Computed values

With r²SCAN, we obtain for Ba2ZnO2Br2 (C2/m) a highest Γ-point phonon frequency of the simulation cell of 691.9 cm⁻¹.

Calculations on inverse perovskite Ca3PbO with r²SCAN yield a highest Γ-point phonon frequency of the simulation cell of 344.4 cm⁻¹.

With HSE06, we obtain for Sr2WO5 (C2/c) (-2.4% biaxial strain in the (001) plane) a highest Γ-point phonon frequency of the simulation cell of 896.3 cm⁻¹, an energy relative to the unstrained structure of 8.330 meV atom⁻¹ and a mean in-plane stress σ∥ (positive = tensile) of -4.091 GPa.

Calculations on CeZrPd2Sb2 (C2/m) (+3% uniaxial strain along [11-20], other dimensions held) with SevenNet-l3i5 (machine-learned potential) yield a highest Γ-point phonon frequency of the simulation cell of 158.8 cm⁻¹, an energy relative to the unstrained structure of 9.823 meV atom⁻¹ and a uniaxial tensile stress (negative in compression) of 4.532 GPa.

Calculations on Ca3MgSe4 (P-43m) with PBEsol yield a highest Γ-point phonon frequency of the simulation cell of 257.0 cm⁻¹ and a ΔE_mix vs. F-43m MgSe and F-43m CaSe of 19.69 meV atom⁻¹.

Calculations on YScSbAsO8 (I-4m2) with HSE06 yield a highest Γ-point phonon frequency of the simulation cell of 918.2 cm⁻¹ and a ΔE_mix vs. I-4m2 YScAs2O8 and I-4m2 YScSb2O8 of -10.65 meV atom⁻¹.

Calculations on FrMnBr2Cl (Cmcm) with PBEsol (remark: not the ground state) yield a highest Γ-point phonon frequency of the simulation cell of 258.0 cm⁻¹, a highest spin magnetic moment among all atomic sites of 4.401 μB and a ΔE_mix vs. P63/mmc FrMnCl3 and P63/mmc FrMnBr3 of 2.112 meV atom⁻¹.

With r²SCAN, we obtain for ordered CsMgAuSe1.5S0.5 (Cm) a highest Γ-point phonon frequency of the simulation cell of 351.0 cm⁻¹ and a ΔE_mix vs. Cmme CsMgAuS2 and Cmme CsMgAuSe2 of 1.420 meV atom⁻¹.

With PBEsol+D3(BJ)-ATM, we obtain for Rb2SeCl4IBr (I4mm) a highest Γ-point phonon frequency of the simulation cell of 270.4 cm⁻¹.

Calculations on YSeCl (Pmmn) with HSE06+D3 yield a highest Γ-point phonon frequency of the simulation cell of 262.2 cm⁻¹.

With PET-OMAD-S (machine-learned potential), we obtain for ordered Hg0.75Zn0.25Se0.5S0.25Te0.25 (Cm) a highest Γ-point phonon frequency of the simulation cell of 268.3 cm⁻¹ and a ΔE_mix vs. R3m Hg3ZnS3Te and R3m Hg3ZnSe3Te of 1.707 meV atom⁻¹.

With HSE06, we obtain for ordered AgScS0.5Se1.5 (C2) a highest Γ-point phonon frequency of the simulation cell of 342.8 cm⁻¹.